With DFT-PBEsol, we obtain for a (001) thin film of Ru (about 9 Å thick, with Pt for the outermost Ru) a mean distance to the nearest neighbour of 2.661 Å, a height between the outermost atoms of 7.534 Å and a distance from a replaced site to the nearest atom of the rest of the film of 2.672 Å.
With PBE+D3(BJ), we obtain for a 2D form of 4Hb-TaSe$_2$ [P6$_3$/mmc] (2 layers) (remark: doubtful) a work function of 5.4 eV.